With r2SCAN, we obtain for Sc6RuRh (I4/mmm) a unscreened plasma energy of free electrons of 2.19 eV, a least unscreened plasma energy over polarisations of 2.13 eV, a lowest plasmon of 12.70 eV, a sunlight absorbed by an opaque piece of 47 %, a daylight through a 10 nm film of 33 % and a width of hyperbolic range of 0.00 eV. With r2SCAN, we obtain for Zr4Si3Sb5 (P-4m2) a unscreened plasma energy of free electrons of 3.81 eV, a least unscreened plasma energy over polarisations of 1.81 eV, a lowest plasmon of 17.29 eV, a sunlight absorbed by an opaque piece of 49 %, a daylight through a 10 nm film of 17 % and a width of hyperbolic range of 0.00 eV. Calculations on intermetallic Zr2Cu2Al3 (Cmcm) with r2SCAN yield a unscreened plasma energy of free electrons of 2.99 eV, a least unscreened plasma energy over polarisations of 2.70 eV, a lowest plasmon of 15.35 eV, a plasmonic quality −ε1/ε2 at 633 nm of 0.14, a sunlight absorbed by an opaque piece of 44 % and a daylight through a 10 nm film of 29 %. With r2SCAN, we obtain for intermetallic ZnAl (Cm) a unscreened plasma energy of free electrons of 10.93 eV, a least unscreened plasma energy over polarisations of 10.68 eV, a lowest plasmon of 14.50 eV, a plasmonic quality −ε1/ε2 at 633 nm of 0.67, a sunlight absorbed by an opaque piece of 13 % and a daylight through a 10 nm film of 9 %.